First-principles data

glassy Ga2O3, Ga atom (bonded to 4 O; to 5 O without the defect; 2.25 Å from the defect) at an O vacancy (charge 0; the missing O was bonded to 3 Ga; nearest metals Ga at 1.5 Å, Ga at 1.6 Å, Ga at 2.2 Å, Ga at 3.4 Å and Ga at 3.5 Å) by HSE06 on r2SCAN geometries (remark: such values missed their lab check; a learned potential made the glass; the sign means little, as η is near 1) -> quadrupole interaction constant C_Q of the ⁷¹Ga nucleus -20.4 MHz
amorphous InGaZnO4 quenched at 3 K/ps, Ga atom (bonded to 4 O at 1.85 to 1.89 Å) (the higher in coupling of 2 such), pristine, quenched model 5 by HSE06 on r2SCAN geometries (remark: such values missed their lab check; a learned potential made the glass) -> quadrupole interaction constant C_Q of the ⁷¹Ga nucleus 22.4 MHz
amorphous In-Ga-Zn oxide (In:Ga:Zn = 1:3:2), Ga atom (bonded to 4 O at 1.86 to 1.90 Å), defect-free, quenched sample 3 by HSE06 on r2SCAN geometries (remark: such values missed their lab check; a learned potential made the glass) -> quadrupole interaction constant C_Q of the ⁷¹Ga nucleus 28.9 MHz
amorphous indium gallium zinc oxide with an atomic ratio of In:Ga:Zn = 2:2:1, Ga atom (bonded to 4 O; 3.17 Å from the defect) at interstitial H (charge -1; as H on metal; nearest metals In at 1.8 Å, In at 1.9 Å, Ga at 2.7 Å, Ga at 3.2 Å and In at 3.4 Å) by HSE06 on r2SCAN geometries (remark: such values missed their lab check; a learned potential made the glass; usually not the lowest form at this charge) -> quadrupole interaction constant C_Q of the ⁷¹Ga nucleus 15.7 MHz
amorphous indium gallium zinc oxide with an atomic ratio of In:Ga:Zn = 1:2:1, Ga atom (with a share of the trapped electrons; neighbours O at 1.85, 1.92 and 1.97 Å; nearest metal Zn at 2.44 Å; 1.44 Å from the defect) at an O vacancy holding one H (charge -1; as H on metal; the missing O was bonded to 3 Ga; nearest metals Ga at 1.4 Å, Zn at 2.0 Å, Ga at 2.3 Å, Zn at 3.0 Å and Ga at 3.2 Å) by LAK on r2SCAN geometries (remark: such values missed their lab check; a learned potential made the glass; metals trap two of the electrons, and in HSE06 such forms are almost never as stable as charge +1) -> quadrupole interaction constant C_Q of the ⁷¹Ga nucleus -31.2 MHz, EFG tensor asymmetry 0.29
In-Ga-O in the amorphous phase (In:Ga at. ratio 1:2), Ga atom (bonded to 5 O; to 6 O without the defect; 3.03 Å from the defect) at interstitial H (charge -1; as a hydroxyl; nearest metals Ga at 2.4 Å, In at 2.5 Å, In at 2.8 Å, Ga at 2.9 Å and Ga at 3.0 Å) by HSE06 on r2SCAN geometries (remark: such values missed their lab check; a learned potential made the glass; it may ionize in a larger cell; metals trap two of the electrons, and in HSE06 such forms are almost never as stable as charge +1) -> quadrupole interaction constant C_Q of the ⁷¹Ga nucleus 18.3 MHz
amorphous indium gallium zinc oxide with an atomic ratio of In:Ga:Zn = 1:3:6, Ga atom (bonded to 4 O; 3.20 Å from the defect) at interstitial H (charge -1; as a hydroxyl; nearest metals Ga at 2.3 Å, Zn at 2.4 Å, Zn at 2.7 Å, Zn at 2.8 Å and In at 3.0 Å) by r²SCAN (remark: such values missed their lab check; a learned potential made the glass; metals trap two of the electrons, and in HSE06 such forms are almost never as stable as charge +1) -> quadrupole interaction constant C_Q of the ⁷¹Ga nucleus 21.6 MHz, EFG tensor asymmetry 0.52
amorphous In-Ga-Zn oxide (In:Ga:Zn = 1:4:1), Ga atom (bonded to 5 O; 3.74 Å from the defect) at an O vacancy (charge 0; the missing O was bonded to 1 In and 2 Ga; nearest metals Ga at 1.3 Å, Ga at 1.6 Å, In at 2.2 Å, In at 3.4 Å and Ga at 3.4 Å) by HSE06 on r2SCAN geometries (remark: such values missed their lab check; a learned potential made the glass) -> quadrupole interaction constant C_Q of the ⁷¹Ga nucleus -10.2 MHz